According to GGA-PBEsol, Au2Ir3La4Rh [Cm] has an E_f of -0.63 eV per atom. According to SCAN, CoIr3P4Sb4 [P1] (remark: doubtful: it includes the strain energy of another functional's geometry) has an E_f of -0.56 eV per atom. At the DFT-LDA level, La2OSe2 [Cmc21] (remark: doubtful: it includes the strain energy of another functional's geometry) shows an E_f of -2.58 eV per atom. At the GGA-PBEsol level, Ga5InRb4 [Imm2] shows an E_f of -0.13 eV per atom. According to GGA-PBEsol, CdSiP2 [I-42d] has an E_f of -0.21 eV per atom. Measurements on it find a formation enthalpy of -108.8 kJ/mol, or -0.2819 eV/atom. According to GGA-PBEsol, TaNb3O8 [Immm] has an E_f of -2.61 eV per atom. According to SevenNet-l3i5 (machine-learned potential), a sheet of GeO [Imm2] (1 layer) (remark: doubtful: it includes the strain energy of another functional's geometry) has an E_f of -1.09 eV per atom. According to SCAN+rVV10, BaAgBiSe3 [P21/m] (remark: doubtful: it includes the strain energy of another functional's geometry) has an E_f of -0.95 eV per atom. At the TM level, AsGaInN [R3m] (remark: doubtful: it includes the strain energy of another functional's geometry) shows an E_f of 0.05 eV per atom. At the MACE-MPA-0 (machine-learned potential) level, As2Bi3Ca3PSSe2 [P1] shows an E_f of -0.86 eV per atom. At the BEEF-vdW level, S2Zr5 [C2/c] (remark: doubtful: it includes the strain energy of another functional's geometry) shows an E_f of -0.90 eV per atom. According to GGA-PBEsol, BiLa6Se5 [C2/m] has an E_f of -1.85 eV per atom. According to HSE06 hybrid DFT, a 2D slab of Br6CdMn2 [C2/m] (1 layer) (remark: doubtful: it includes the strain energy of another functional's geometry) has an E_f of -1.27 eV per atom. At the r2SCAN meta-GGA level, AgCr2CuSe8Sn2 [Imm2] shows an E_f of -0.55 eV per atom. At the GGA-PBEsol level, HfZr2Ga2 [P4/mbm] shows an E_f of -0.57 eV per atom. According to BLYP, K3CrH6 [Fm-3m] (remark: doubtful: it includes the strain energy of another functional's geometry) has an E_f of -0.33 eV per atom. At the r2SCAN+D3(BJ) level, S3Se7Sn3Zr2 [Cm] shows an E_f of -0.90 eV per atom. At the r2SCAN meta-GGA level, Ag3Al2O6Sc [C2/m] shows an E_f of -2.30 eV per atom. At the r2SCAN meta-GGA level, barium disilicide (BaSi2) [P6/mmm] shows an E_f of -0.39 eV per atom. Experiment gives BaSi2 (Pnma) a formation enthalpy of -36.6 kcal/mol, or -0.529 eV/atom (298 K). According to r2SCAN meta-GGA, Ge6VZr2 [C222] has an E_f of -0.36 eV per atom. At the HSE06 hybrid DFT level, HgSbAs [R3m] (remark: doubtful: it includes the strain energy of another functional's geometry) shows an E_f of 0.08 eV per atom. At the MS-B86bl level, AsIn2Sb [I-42d] (remark: doubtful: it includes the strain energy of another functional's geometry) shows an E_f of -0.16 eV per atom. According to N12, NbO5V [P21/m] (remark: doubtful: it includes the strain energy of another functional's geometry) has an E_f of -2.39 eV per atom. According to TM, Ge4Mo2VZr3 [Amm2] has an E_f of -0.65 eV per atom.